Relaxed structures from a DFT study of interstitial N in Mg3CdTe4 (P-43m)

They can include metastable forms and reference structures, such as a clean host or a free molecule. Learned potentials proposed many of the starting structures, and made any amorphous part.

A periodic cell (Cd12Mg36NTe48, charge +2, atomic moments summing to 0.6 μB), relaxed in r2SCAN+rVV10:
97
Lattice="6.4584 12.9167 6.4584 6.4584 6.4584 -12.9167 -6.4584 12.9167 -6.4584" pbc="T T T"
Mg -0.042 16.162 -16.111
Mg 3.064 19.516 -16.11
Te 4.807 14.475 -14.517
Te 1.666 17.697 -14.549
Te 4.827 20.956 -14.536
Cd 6.411 6.502 -12.914
Mg 3.216 16.123 -12.887
Cd 0.085 19.283 -12.869
Cd 6.465 19.341 -12.881
Mg 3.271 22.551 -12.87
Cd 6.406 25.8 -12.942
Te 4.845 11.24 -11.317
Te 1.568 14.545 -11.276
Te -1.639 17.746 -11.262
Te 4.843 17.678 -11.262
Te 8.066 20.981 -11.25
Te 4.818 24.187 -11.259
Te 7.992 27.446 -11.265
Te 8.086 14.525 -11.248
Te 1.654 20.981 -11.241
Mg 3.62 13.284 -10.039
Mg 3.246 6.474 -9.688
Mg 6.511 9.72 -9.669
Mg 3.276 19.355 -9.674
Mg 6.436 22.586 -9.676
Mg 3.259 25.836 -9.659
Mg 9.596 25.86 -9.686
Mg 6.502 16.149 -9.629
Mg -0.008 16.171 -9.634
Mg 0.157 22.611 -9.54
Te 4.969 8.004 -8.13
Te 8.179 11.243 -8.082
Te -1.585 14.482 -8.082
Te 1.668 17.727 -8.088
Te 8.107 17.76 -8.053
Te 4.83 21.005 -8.06
Te 11.253 21.049 -8.106
Te 8.06 24.196 -8.088
Te 4.891 14.517 -7.997
Te 1.746 24.231 -7.978
Te 4.804 27.493 -8.046
Te 1.432 10.555 -7.304
Mg -3.199 16.203 -6.571
Mg 9.712 16.148 -6.457
Cd -0.026 19.347 -6.51
Mg 9.633 22.597 -6.473
Cd 6.405 25.792 -6.472
Mg 3.212 3.223 -6.396
Cd 6.613 12.868 -6.427
Mg 3.233 16.138 -6.441
Cd 6.449 19.375 -6.432
Mg 3.304 22.596 -6.367
Cd -0.096 12.915 -6.278
Mg 3.83 9.283 -6.016
Te 0.827 8.588 -5.341
N 2.634 8.079 -4.851
Te -4.845 14.658 -4.92
Te -1.617 17.705 -4.855
Te 1.568 21.022 -4.878
Te -1.902 11.344 -4.804
Te 1.669 14.504 -4.807
Te 8.148 14.569 -4.793
Te 4.823 17.726 -4.803
Te 11.28 17.758 -4.814
Te 8.09 21.018 -4.781
Te 5.016 11.33 -4.672
Te 4.894 24.185 -4.701
Mg 3.242 6.688 -3.456
Mg 3.045 19.276 -3.342
Mg -0.04 22.601 -3.253
Mg 0.019 3.247 -3.202
Mg 3.274 12.91 -3.189
Mg -0.026 16.089 -3.236
Mg 6.468 16.12 -3.232
Mg -3.192 19.345 -3.247
Mg 3.207 25.826 -3.214
Mg 6.397 22.448 -3.146
Mg -0.399 10.056 -2.916
Te 1.717 4.947 -1.798
Te 4.826 8.111 -1.665
Te -1.648 21.002 -1.65
Te 4.537 20.983 -1.711
Te 1.551 24.238 -1.665
Te 1.661 11.261 -1.624
Te 4.836 14.568 -1.603
Te 1.581 17.678 -1.624
Te 8.11 17.746 -1.632
Cd 6.007 19.03 -0.391
Cd 0.102 6.401 -0.019
Mg 3.236 9.625 0.024
Cd 6.458 12.911 0.022
Mg 3.171 16.097 0.015
Mg 3.019 22.607 -0.001
Te 4.795 11.28 1.615
Te 8.074 14.552 1.67
Te 4.748 17.719 1.686
Mg 3.237 12.904 3.235

A periodic cell (Cd6Mg18NTe24, charge -2, atomic moments summing to 0.6 μB), relaxed in r2SCAN+rVV10 with forces of up to 0.11 eV/Å left:
49
Lattice="6.4584 -6.4584 6.4584 6.4584 -6.4584 -6.4584 6.4584 12.9167 0" pbc="T T T"
Te 8.425 -4.866 -4.758
Te 8.122 1.688 -4.808
Te 11.278 4.89 -4.773
Mg 10.132 7.224 -3.651
Mg 6.179 -3.678 -3.535
Mg 9.626 -0.06 -3.237
Mg 6.514 3.33 -3.211
Mg 12.922 3.315 -3.169
Mg 9.767 -6.591 -3.096
Te 7.998 -1.786 -1.802
Te 8.198 4.976 -1.784
Te 11.202 1.638 -1.703
Te 4.897 1.672 -1.66
Te 11.336 -4.819 -1.609
Te 14.509 -1.616 -1.629
Te 1.525 -1.513 -1.499
Te 14.703 4.643 -1.489
Te 4.884 -4.83 -1.299
Mg 9.622 -3.237 -0.08
Cd 6.529 -0.073 -0.123
Mg 9.593 3.281 -0.11
Cd 6.512 6.438 -0.117
Mg 3.173 -3.14 0.035
Mg 16.158 -3.136 0.046
Cd 12.766 -0.019 -0.029
Mg 3.338 3.241 0.006
Cd 12.949 -6.443 0.06
Cd 13.019 6.289 0.063
Cd 12.647 -12.368 0.294
Mg 16.465 2.798 0.291
N 11.312 -10.976 1.61
Te 8.165 -4.865 1.635
Te 11.19 -1.675 1.631
Te 4.898 -1.6 1.623
Te 8.083 1.621 1.582
Te 14.23 1.667 1.629
Te 11.206 4.75 1.622
Te 4.884 4.875 1.629
Te 7.985 8.142 1.613
Te 11.286 -7.969 1.681
Mg 6.518 -3.239 3.149
Mg 9.584 6.434 3.098
Mg 9.654 0.017 3.234
Mg 6.465 3.211 3.203
Mg 9.659 -6.478 3.342
Mg 12.871 3.326 3.345
Te 11.249 8.061 4.52
Te 8.103 -1.663 4.856
Te 11.205 1.659 4.859

A periodic cell (Cd6Mg18NTe24, atomic moments summing to 0.6 μB), relaxed in r2SCAN+rVV10 with forces of up to 0.12 eV/Å left:
49
Lattice="6.4584 -6.4584 6.4584 6.4584 -6.4584 -6.4584 6.4584 12.9167 0" pbc="T T T"
Te 11.119 4.974 -5.024
Te 11.263 -1.607 -4.838
Te 8.142 1.693 -4.826
Te 8.237 -5.021 -4.662
Mg 12.616 3.218 -3.587
Mg 9.635 6.56 -3.277
Mg 6.61 -3.32 -3.183
Mg 9.669 0.007 -3.226
Mg 9.855 -6.748 -2.998
Te 14.425 -1.534 -1.655
Te 11.211 1.703 -1.661
Te 8.09 4.897 -1.659
Te 4.823 -4.801 -1.643
Te 11.363 -4.839 -1.621
Te 8.164 -1.655 -1.599
Te 4.872 1.671 -1.621
N 9.301 -7.99 -1.53
Te 13.806 4.449 -1.397
Mg 9.901 -9.323 -0.11
Mg 16.05 -3.172 -0.13
Cd 13.004 -6.449 0.017
Mg 3.242 -3.174 -0.035
Mg 9.796 -3.227 0
Cd 6.506 0.008 -0.02
Cd 0.063 0.1 -0.004
Cd 12.94 0.193 0.038
Mg 9.636 3.296 0.006
Cd 6.432 6.491 -0.02
Mg 3.229 3.142 0.086
Cd 12.699 6.59 0.227
Te 8.201 -4.878 1.602
Te 4.922 -1.684 1.589
Te 11.329 -1.554 1.621
Te 8.106 1.645 1.646
Te 14.666 1.843 1.557
Te 8.076 8.163 1.595
Te 11.485 -8.071 1.761
Te 11.13 4.869 1.773
Mg 6.556 -3.259 3.184
Mg 12.933 -3.183 3.209
Mg 6.438 3.251 3.196
Mg 12.935 3.272 3.198
Mg 9.785 -6.476 3.262
Mg 9.691 -0.007 3.251
Mg 9.605 6.595 3.336
Te 8.095 -8.046 4.812
Te 4.875 -4.735 4.824
Te 11.28 1.681 4.797
Te 8.145 -1.688 4.861

A periodic cell (Cd6Mg18NTe24, charge +2, atomic moments summing to 0.6 μB), relaxed in r2SCAN+rVV10 with forces of up to 0.15 eV/Å left:
49
Lattice="6.4584 -6.4584 6.4584 6.4584 -6.4584 -6.4584 6.4584 12.9167 0" pbc="T T T"
Cd 12.944 6.377 -6.405
Te 8.163 -4.918 -4.786
Te 11.307 4.718 -4.79
Mg 10.174 0.424 -4.066
Mg 9.802 6.486 -3.251
Mg 12.953 3.151 -3.211
Mg 9.588 -6.642 -3.146
Mg 12.875 -3.253 -3.084
Mg 6.841 -3.225 -2.983
Te 8.134 4.78 -1.775
Te 11.204 -4.928 -1.652
N 8.166 -2.249 -1.672
Te 14.534 -1.598 -1.655
Te 8.195 -0.34 -1.658
Te 4.968 1.461 -1.685
Te 4.951 -4.822 -1.626
Te 11.108 1.355 -1.602
Te 17.766 1.533 -1.58
Te 14.509 4.657 -1.493
Mg 9.41 -3.258 -0.282
Mg 16.172 -3.17 -0.105
Mg 3.224 3.084 -0.051
Cd 6.567 6.365 -0.084
Mg 9.661 9.602 -0.084
Cd 12.823 -6.614 -0.05
Mg 9.626 3.249 -0.034
Mg 9.783 -9.781 0.1
Cd 12.945 -0.148 0.135
Cd 12.878 6.382 0.068
Cd 6.009 0.288 0.68
Te 14.444 -4.766 1.428
Te 11.089 -1.756 1.506
Te 4.92 4.65 1.512
Te 8.143 -4.893 1.591
Te 11.247 4.72 1.644
Te 8.085 8.019 1.618
Te 14.538 1.575 1.665
Te 11.476 -8.262 1.772
Te 4.743 -1.856 1.754
Te 8.133 1.68 1.764
Mg 9.733 -6.594 3.139
Mg 12.863 -3.187 3.122
Mg 9.722 6.436 3.212
Mg 6.527 -3.402 3.283
Mg 9.719 -0.088 3.264
Mg 12.915 3.175 3.261
Te 8.115 -1.726 4.822
Te 14.562 4.804 4.803
Te 11.292 1.556 4.857

A periodic cell (Cd6Mg18NTe24, charge +2, atomic moments summing to 0.6 μB), relaxed in r2SCAN+rVV10 with forces of up to 0.14 eV/Å left:
49
Lattice="6.4584 -6.4584 6.4584 6.4584 -6.4584 -6.4584 6.4584 12.9167 0" pbc="T T T"
Te 8.099 -4.917 -4.794
Te 8.087 1.676 -4.825
Te 11.258 4.889 -4.769
Mg 6.411 -3.318 -3.319
Mg 9.783 0.082 -3.267
Mg 9.655 6.487 -3.162
Mg 9.729 -6.393 -3.128
Mg 12.823 3.295 -3.119
Te 11.489 -4.724 -1.772
Te 8.212 -1.755 -1.833
Te 4.712 1.78 -1.753
Te 14.528 -1.565 -1.652
Te 11.331 -11.204 -1.611
Te 8.119 -8.07 -1.61
Te 4.788 -4.762 -1.593
Te 1.657 -1.594 -1.622
Te 8.008 4.869 -1.568
Te 11.081 1.774 -1.496
Cd 6.131 -0.328 -0.767
Mg 9.763 -3.32 -0.083
Cd 12.909 0.163 -0.101
Mg 9.693 -9.661 0.032
Cd 12.883 -6.392 0.021
Mg 3.233 -3.157 0.038
Cd 19.342 -0.016 -0.008
Cd 12.821 6.401 -0.042
Mg 16.089 -3.096 0.056
Cd 6.567 6.674 0.081
Mg 3.248 3.19 0.198
Mg 9.336 3.201 0.287
Te 8.074 -4.828 1.508
Te 11.157 -1.464 1.575
Te 14.552 1.639 1.64
N 8.049 2.224 1.637
Te 4.937 4.887 1.606
Te 11.289 -8.046 1.651
Te 5.052 -1.427 1.658
Te 8.063 0.315 1.681
Te 11.191 4.817 1.651
Te 8.145 8.247 1.778
Mg 6.786 3.24 2.959
Mg 9.603 -6.431 3.154
Mg 6.554 -3.293 3.215
Mg 12.948 -3.151 3.172
Mg 12.953 3.299 3.174
Mg 9.739 6.526 3.292
Mg 10.349 -0.512 4.053
Te 11.331 1.825 4.912
Te 8.084 -1.712 4.971

A periodic cell (Cd6Mg18NTe24, charge -1), relaxed in r2SCAN+rVV10 with forces of up to 0.13 eV/Å left:
49
Lattice="6.4584 -6.4584 6.4584 6.4584 -6.4584 -6.4584 6.4584 12.9167 0" pbc="T T T"
Te 8.186 -4.846 -4.91
Te 8.12 1.705 -4.811
Te 11.339 4.89 -4.801
Mg 6.44 -3.316 -3.401
Mg 9.89 -6.35 -3.264
Mg 9.812 0.041 -3.304
Mg 9.628 6.392 -3.195
Mg 12.89 3.268 -3.139
Te 8.184 -1.767 -1.918
Te 4.649 1.778 -1.915
Te 8.179 -8.01 -1.688
Te 11.433 -4.626 -1.66
Te 11.235 8.109 -1.711
Te 14.659 -1.506 -1.584
Te 11.144 1.75 -1.522
Te 8.137 4.698 -1.518
Cd 6.217 -0.197 -0.75
Cd 6.449 -6.425 -0.095
Cd 12.963 -6.383 -0.072
Cd 12.877 0.062 -0.053
Mg 9.701 -9.668 -0.033
Mg 16.201 -3.159 0.028
Mg 9.759 -3.117 -0.011
Mg 3.296 3.339 0.004
Cd 6.468 6.423 -0.022
Mg 9.576 9.625 -0.044
Mg 9.454 3.034 0.496
Te 8.032 -4.704 1.513
Te 4.748 -1.686 1.477
Te 11.304 -8.044 1.563
Te 14.57 1.645 1.626
Te 11.298 4.884 1.594
Te 11.179 -1.391 1.675
Te 7.105 0.701 1.684
Te 5.009 4.748 1.707
Te 8.036 8.093 1.688
N 8.614 2.199 2.132
Mg 9.588 -6.412 3.031
Mg 9.565 0.615 3.046
Mg 12.895 -3.065 3.141
Mg 7.037 3.155 3.061
Mg 6.568 -2.983 3.179
Mg 12.925 3.287 3.183
Mg 9.789 6.551 3.236
Te 8.122 -8.051 4.748
Te 4.939 -4.683 4.773
Te 8.27 -1.443 4.798
Te 11.369 1.728 4.871
Cd 6.486 -6.426 6.392

A periodic cell (Cd6Mg18NTe24, charge +2, net moment 1 μB), relaxed in HSE06:
49
Lattice="6.4584 -6.4584 6.4584 6.4584 -6.4584 -6.4584 6.4584 12.9167 0" pbc="T T T"
Cd 6.466 -6.427 -6.443
Te 8.038 -4.736 -4.791
Te 8.104 1.649 -4.844
Te 11.311 4.852 -4.807
Mg 10.149 0.381 -3.611
Mg 9.579 6.431 -3.331
Mg 12.941 3.289 -3.18
Mg 9.56 -6.311 -3.136
Mg 6.369 -3.311 -3.129
Mg 6.585 3.219 -3.09
Te 14.608 -1.608 -1.651
Te 11.029 8.122 -1.669
Te 11.464 -4.959 -1.64
Te 4.931 1.543 -1.621
Te 11.333 1.674 -1.552
Te 17.688 1.669 -1.58
Te 8.174 4.838 -1.562
Te 8.109 -8.052 -1.548
Te 7.922 -2.39 -0.821
Cd 12.439 6.134 -0.349
Mg 9.465 9.801 -0.067
Cd 13.091 -6.613 -0.002
Mg 16.183 -3.183 -0.001
Cd 12.996 -0.022 -0.017
Mg 3.306 3.115 0.003
Cd 6.463 6.432 -0.014
Mg 9.713 -9.646 0.129
Mg 9.665 3.204 0.074
Cd 6.374 -0.055 0.185
Mg 10.317 -3.664 0.458
Te 7.308 -4.309 1.121
N 9.099 -4.814 1.646
Te 14.496 1.691 1.636
Te 4.88 4.731 1.639
Te 8.009 8.152 1.615
Te 11.368 -8.048 1.709
Te 4.546 -1.558 1.678
Te 8.112 1.556 1.657
Te 11.204 4.83 1.732
Te 11.483 -1.597 1.766
Mg 9.703 -6.217 3.021
Mg 9.773 0.013 3.24
Mg 9.62 6.578 3.214
Mg 6.555 3.208 3.269
Mg 12.928 3.274 3.283
Mg 6.087 -2.826 3.54
Te 8.093 -7.865 4.675
Te 8.243 -1.727 4.783
Te 11.307 1.653 4.859

A periodic cell (Cd6Mg18NTe24, charge +1, net moment 2 μB), relaxed in HSE06 with forces of up to 0.24 eV/Å left:
49
Lattice="6.4584 -6.4584 6.4584 6.4584 -6.4584 -6.4584 6.4584 12.9167 0" pbc="T T T"
Te 8.075 -4.792 -4.971
Te 11.272 4.818 -4.892
Te 8.15 1.676 -4.81
Mg 9.929 -6.208 -3.474
Mg 6.451 -3.321 -3.277
Mg 9.826 0.065 -3.257
Mg 13.019 3.35 -3.283
Mg 9.688 6.479 -3.327
N 11.287 -4.831 -2.707
Te 8.286 -7.894 -1.788
Te 14.361 -1.827 -1.785
Te 8.119 -1.624 -1.803
Te 4.832 1.624 -1.697
Te 11.37 1.728 -1.689
Te 8.096 4.865 -1.703
Te 11.278 8.062 -1.674
Te 11.235 -4.853 -0.777
Mg 16.122 -3.191 -0.104
Cd 6.49 -0.032 -0.127
Cd 12.959 -0.007 -0.141
Mg 3.218 3.247 -0.128
Mg 16.118 3.244 -0.13
Mg 9.688 3.262 -0.08
Cd 12.936 6.404 -0.109
Cd 6.481 6.489 -0.051
Mg 9.68 9.656 -0.046
Cd 13.32 -6.837 0.313
Mg 9.276 -2.846 0.322
Te 4.87 -1.647 1.522
Te 8.094 1.607 1.508
Te 14.551 1.636 1.516
Te 4.782 4.843 1.514
Te 11.254 -8.156 1.623
Te 11.313 -1.562 1.617
Te 11.293 4.822 1.56
Te 8.095 8.089 1.612
Te 8.02 -4.872 1.657
Mg 6.208 2.991 3.006
Mg 12.915 3.207 3.133
Mg 9.684 -6.48 3.231
Mg 6.317 -3.301 3.215
Mg 12.909 -3.205 3.223
Mg 9.7 0.093 3.183
Mg 9.589 6.335 3.173
Te 8.076 -1.654 4.661
Te 11.293 1.662 4.786
Te 14.548 4.776 4.763
Te 11.194 7.989 4.778
Cd 12.91 6.406 6.379

A periodic cell (Cd6Mg18NTe24, net moment 1 μB), relaxed in HSE06 with forces of up to 0.14 eV/Å left:
49
Lattice="6.4584 -6.4584 6.4584 6.4584 -6.4584 -6.4584 6.4584 12.9167 0" pbc="T T T"
Te 8.145 -4.948 -4.803
Te 11.321 -1.593 -4.813
Te 8.121 1.612 -4.826
Te 11.29 4.839 -4.784
Mg 6.455 -3.323 -3.325
Mg 6.497 3.21 -3.25
Mg 9.835 -6.467 -3.198
Mg 9.743 0.039 -3.211
Mg 9.674 6.495 -3.241
Mg 12.839 3.237 -3.112
Te 8.211 -1.814 -1.801
Te 11.471 -4.733 -1.739
Te 8.024 4.909 -1.674
Te 11.327 -11.255 -1.603
Te 8.137 -8.077 -1.646
Te 4.815 -4.813 -1.634
Te 1.652 -1.648 -1.645
Te 4.865 1.606 -1.645
Te 14.578 -1.462 -1.513
Te 11.09 1.753 -1.468
Cd 6.422 -0.31 -0.334
Cd 12.949 -6.441 -0.061
Mg 9.701 -9.664 0.009
Cd 6.475 -6.457 -0.035
Mg 9.787 -3.315 -0.049
Mg 16.115 -3.164 0.048
Cd 12.832 0.126 0.041
Cd 6.407 6.535 -0.023
Mg 9.64 9.645 0.029
Cd 6.472 12.877 -0.01
Mg 3.314 3.131 0.12
Mg 9.385 3.374 0.203
Te 11.328 -8.075 1.611
Te 8.143 -4.845 1.598
Te 4.864 -1.716 1.608
Te 11.313 -1.679 1.619
Te 11.264 4.905 1.63
Te 14.538 1.698 1.65
N 8.115 2.848 1.685
Te 8.011 8.119 1.694
Te 7.743 0.885 1.893
Mg 6.781 3.442 3.107
Mg 9.708 -6.476 3.213
Mg 6.524 -3.276 3.22
Mg 12.884 3.296 3.201
Mg 9.705 6.534 3.256
Mg 9.847 -0.227 3.444
Te 11.228 1.722 4.812
Te 8.139 -1.782 4.94

A periodic cell (Cd6Mg18NTe24, charge -1), relaxed in HSE06 with forces of up to 0.16 eV/Å left:
49
Lattice="6.4584 -6.4584 6.4584 6.4584 -6.4584 -6.4584 6.4584 12.9167 0" pbc="T T T"
Te 11.192 4.844 -4.908
Te 8.034 -4.891 -4.804
Te 11.254 -1.705 -4.819
Mg 12.937 3.315 -3.399
Mg 9.563 -0.042 -3.305
Mg 9.482 6.348 -3.266
Mg 9.744 -6.394 -3.195
Mg 6.484 -3.267 -3.14
Te 14.719 -1.77 -1.909
Te 11.197 1.759 -1.918
Te 8.138 -8.109 -1.705
Te 7.942 4.63 -1.661
Te 11.199 8.007 -1.687
Te 4.724 1.505 -1.59
Te 11.242 -4.706 -1.517
Te 8.227 -1.746 -1.522
Cd 13.149 0.19 -0.737
Cd 6.497 -0.063 -0.052
Cd 6.412 6.382 -0.075
Cd 12.927 6.426 -0.092
Mg 9.794 -9.631 -0.039
Cd 12.909 -6.426 -0.02
Mg 16.083 -3.338 0
Mg 9.617 3.118 -0.015
Mg 3.175 3.154 0.024
Mg 9.672 9.667 -0.035
Mg 9.926 -3.027 0.498
Te 14.617 1.678 1.478
Te 11.341 4.706 1.512
Te 8.078 -4.883 1.596
Te 4.803 -1.645 1.625
Te 8.069 8.041 1.561
Te 11.336 -8.092 1.685
Te 14.371 -4.75 1.7
Te 12.274 -0.688 1.705
Te 8.192 1.393 1.67
N 10.772 -2.185 2.127
Mg 9.808 -0.612 3.047
Mg 9.786 6.412 3.033
Mg 12.342 -3.151 3.058
Mg 6.478 3.067 3.141
Mg 9.587 -6.55 3.237
Mg 6.449 -3.286 3.184
Mg 12.805 2.983 3.175
Te 11.111 1.442 4.792
Te 14.435 4.685 4.77
Te 11.257 8.049 4.751
Te 8.006 -1.728 4.873
Cd 12.889 6.421 6.392

A periodic cell (Cd6Mg18NTe24, charge -2, net moment 1 μB), relaxed in HSE06 with forces of up to 0.11 eV/Å left:
49
Lattice="6.4584 -6.4584 6.4584 6.4584 -6.4584 -6.4584 6.4584 12.9167 0" pbc="T T T"
Te 7.771 -4.847 -4.776
Te 11.257 -1.328 -4.761
Te 11.185 4.73 -4.848
Mg 10.07 -6.129 -3.751
Mg 9.658 6.449 -3.281
Mg 6.443 3.218 -3.218
Mg 12.984 3.32 -3.219
Mg 6.416 -3.119 -3.14
Mg 9.593 0.085 -3.114
Te 8.247 -7.946 -1.806
Te 14.41 -1.783 -1.815
Te 11.251 8.054 -1.667
Te 4.817 1.635 -1.641
Te 17.662 1.582 -1.65
Te 11.347 1.707 -1.646
Te 8.072 4.846 -1.617
Te 8.073 11.278 -1.623
Te 11.267 -4.813 -1.542
Te 7.968 -1.493 -1.494
Mg 9.639 -9.623 -0.082
Cd 12.95 -6.542 -0.079
Cd 6.594 -6.44 -0.109
Mg 16.019 -3.242 -0.09
Cd 12.954 -0.08 -0.114
Mg 9.65 -3.156 -0.03
Cd 19.238 -0.057 -0.008
Mg 9.792 3.304 -0.019
Cd 6.443 6.56 -0.015
Mg 9.678 9.621 -0.034
Cd 6.218 0.262 0.471
Mg 3.596 2.84 0.621
Te 11.237 -8.089 1.62
Te 8.132 -4.819 1.64
Te 14.494 -4.827 1.624
Te 11.316 -1.63 1.63
Te 14.537 1.63 1.557
Te 11.364 4.927 1.593
Te 8.095 8.11 1.645
Te 4.872 -1.95 1.665
N 4.834 1.626 1.721
Te 8.423 1.634 1.656
Mg 6.124 2.855 2.709
Mg 9.696 -6.455 3.242
Mg 12.922 3.244 3.166
Mg 9.615 6.384 3.228
Mg 9.708 -0.122 3.34
Mg 6.559 -3.295 3.368
Te 11.289 1.685 4.783
Te 8.24 -1.801 5

A periodic cell (Cd6Mg18NTe24, charge -3), relaxed in HSE06 with forces of up to 0.17 eV/Å left:
49
Lattice="6.4584 -6.4584 6.4584 6.4584 -6.4584 -6.4584 6.4584 12.9167 0" pbc="T T T"
Te 8.104 1.622 -4.856
Te 7.794 -4.832 -4.778
Te 11.205 -1.407 -4.766
Te 11.177 4.718 -4.849
Mg 10.165 -6.022 -3.729
Mg 9.63 6.423 -3.281
Mg 12.966 3.293 -3.223
Mg 6.406 -3.154 -3.133
Mg 9.592 0.041 -3.112
Te 4.794 1.633 -1.955
Te 8.221 -7.978 -1.815
Te 14.402 -1.796 -1.817
Te 11.204 8.035 -1.671
Te 17.658 1.538 -1.643
Te 11.316 1.709 -1.647
Te 8.049 4.816 -1.624
Te 7.92 -1.488 -1.48
Te 11.259 -4.846 -1.367
Cd 12.955 -0.069 -0.151
Cd 6.545 -6.481 -0.147
Mg 16.04 -3.246 -0.124
Mg 16.081 3.258 -0.112
Cd 12.978 -6.587 -0.023
Mg 9.61 -3.149 0.006
Cd 19.261 -0.05 0.036
Mg 9.744 3.266 0.016
Cd 6.408 6.49 0.032
Mg 9.663 9.62 -0.007
Cd 6.08 0.34 0.356
Mg 3.672 2.718 0.429
Te 11.221 -8.164 1.603
Te 8.033 -4.833 1.596
Te 11.302 -1.574 1.591
N 4.807 1.594 1.58
Te 14.523 1.619 1.555
Te 11.347 4.899 1.592
Te 8.073 8.077 1.646
Te 4.823 -1.961 1.691
Te 8.386 1.624 1.681
Mg 5.969 2.695 2.726
Mg 9.638 -6.485 3.115
Mg 12.917 -3.217 3.11
Mg 12.919 3.235 3.176
Mg 9.606 6.362 3.231
Mg 9.693 -0.105 3.331
Mg 6.511 -3.299 3.353
Te 11.315 1.659 4.793
Te 14.529 4.821 4.831
Te 8.233 -1.823 4.971

A periodic cell (Cd6Mg18NTe24, charge +3), relaxed in HSE06 with forces of up to 0.20 eV/Å left:
49
Lattice="6.4584 -6.4584 6.4584 6.4584 -6.4584 -6.4584 6.4584 12.9167 0" pbc="T T T"
Te 11.251 -1.687 -4.77
Te 7.988 1.429 -4.794
Te 11.088 4.62 -4.652
N 8.222 -4.626 -4.612
Mg 9.389 -6.015 -3.477
Mg 6.814 -3.513 -3.454
Mg 6.562 3.155 -3.286
Mg 12.921 -3.231 -3.149
Mg 9.687 -0.044 -3.14
Mg 12.956 3.238 -3.064
Mg 9.585 6.473 -3.141
Te 8.136 -7.905 -1.704
Te 4.936 -4.856 -1.731
Te 11.2 -4.831 -1.659
Te 8.059 -1.733 -1.647
Te 11.265 1.6 -1.555
Te 8.093 11.243 -1.582
Te 11.348 -11.215 -1.474
Te 14.557 -1.658 -1.548
Te 7.9 4.808 -1.495
Te 4.591 1.685 -1.359
Mg 4.64 4.634 -1.069
Mg 9.586 -9.571 0.032
Mg 3.397 -3.25 -0.038
Cd 6.438 -0.183 0.042
Te 1.87 1.943 -0.031
Cd 12.855 6.394 0.041
Cd 12.637 -6.518 0.061
Mg 16.007 -3.399 0.059
Mg 9.627 -3.285 0.053
Cd 12.886 -0.045 0.08
Mg 9.654 3.198 0.061
Cd 6.615 6.541 0.478
Te 7.977 1.592 1.632
Te 14.525 1.626 1.647
Te 8.018 -4.844 1.7
Te 4.666 -1.507 1.736
Te 11.253 4.771 1.728
Te 11.309 -8.25 1.777
Te 11.236 -1.72 1.78
Te 8.279 8.238 1.798
Mg 9.704 0.137 3.102
Mg 9.661 -6.491 3.195
Mg 6.388 -3.174 3.183
Mg 12.873 3.11 3.277
Mg 9.732 6.442 3.343
Te 11.283 1.41 4.993
Te 8.115 -1.869 5.141
Cd 12.367 5.866 6.213

A periodic cell (Cd6Mg18NTe24, charge +3), relaxed in DD-RSH-CAM with forces of up to 0.10 eV/Å left:
49
Lattice="6.4584 -6.4584 6.4584 6.4584 -6.4584 -6.4584 6.4584 12.9167 0" pbc="T T T"
Te 11.257 -1.678 -4.775
Te 7.992 1.434 -4.791
N 8.232 -4.625 -4.626
Te 11.086 4.618 -4.644
Mg 9.385 -6.011 -3.487
Mg 6.829 -3.518 -3.47
Mg 6.575 3.173 -3.297
Mg 12.917 -3.228 -3.152
Mg 9.69 -0.042 -3.142
Mg 12.956 3.243 -3.063
Mg 9.589 6.475 -3.142
Te 8.14 -7.908 -1.709
Te 4.936 -4.849 -1.74
Te 11.194 -4.824 -1.671
Te 8.067 -1.735 -1.66
Te 14.56 -1.666 -1.552
Te 11.262 1.604 -1.557
Te 8.086 11.218 -1.585
Te 11.323 -11.222 -1.48
Te 7.9 4.803 -1.493
Te 4.579 1.688 -1.338
Mg 4.64 4.642 -1.068
Mg 9.583 -9.576 0.031
Mg 3.397 -3.251 -0.039
Mg 9.623 -3.287 0.047
Te 1.883 1.936 -0.025
Cd 12.856 6.396 0.034
Cd 12.619 -6.502 0.076
Mg 16.01 -3.393 0.066
Cd 6.45 -0.194 0.051
Cd 12.888 -0.045 0.078
Mg 9.66 3.2 0.062
Cd 6.631 6.557 0.479
Te 7.979 1.603 1.631
Te 8.025 -4.841 1.702
Te 4.668 -1.516 1.745
Te 14.527 1.625 1.651
Te 11.25 4.769 1.732
Te 11.3 -8.255 1.787
Te 11.224 -1.729 1.785
Te 8.29 8.249 1.808
Mg 9.722 0.158 3.082
Mg 9.644 -6.507 3.203
Mg 6.375 -3.196 3.192
Mg 12.871 3.103 3.272
Mg 9.727 6.44 3.341
Te 11.272 1.407 4.995
Te 8.115 -1.876 5.168
Cd 12.365 5.868 6.211

A periodic cell (Cd6Mg18NTe24, charge +2, net moment 1 μB), relaxed in DD-RSH-CAM:
49
Lattice="6.4584 -6.4584 6.4584 6.4584 -6.4584 -6.4584 6.4584 12.9167 0" pbc="T T T"
Cd 6.463 -6.423 -6.444
Te 8.04 -4.73 -4.784
Te 8.11 1.656 -4.841
Te 11.307 4.849 -4.801
Mg 10.152 0.384 -3.611
Mg 9.579 6.435 -3.331
Mg 12.944 3.289 -3.182
Mg 9.558 -6.314 -3.138
Mg 6.361 -3.317 -3.129
Mg 6.587 3.22 -3.089
Te 14.611 -1.612 -1.655
Te 11.022 8.124 -1.673
Te 8.112 -8.056 -1.553
Te 11.458 -4.956 -1.641
Te 4.924 1.553 -1.626
Te 11.329 1.68 -1.556
Te 17.684 1.677 -1.586
Te 8.18 4.832 -1.567
Te 7.918 -2.412 -0.81
Cd 12.446 6.143 -0.344
Mg 9.467 9.803 -0.068
Cd 13.095 -6.613 -0.001
Mg 16.185 -3.181 -0.003
Cd 12.994 -0.021 -0.017
Mg 3.302 3.12 0.005
Cd 6.467 6.431 -0.016
Mg 9.709 -9.647 0.127
Mg 9.666 3.204 0.077
Cd 6.371 -0.054 0.187
Mg 10.321 -3.661 0.455
Te 7.315 -4.315 1.131
N 9.112 -4.816 1.645
Te 14.497 1.694 1.639
Te 4.874 4.73 1.645
Te 8.016 8.155 1.618
Te 11.361 -8.05 1.711
Te 4.539 -1.559 1.682
Te 8.114 1.561 1.662
Te 11.201 4.827 1.735
Te 11.477 -1.603 1.773
Mg 9.707 -6.219 3.023
Mg 9.77 0.013 3.243
Mg 9.623 6.577 3.214
Mg 6.554 3.208 3.27
Mg 12.925 3.275 3.28
Mg 6.096 -2.839 3.52
Te 8.095 -7.866 4.668
Te 8.242 -1.733 4.775
Te 11.303 1.655 4.855
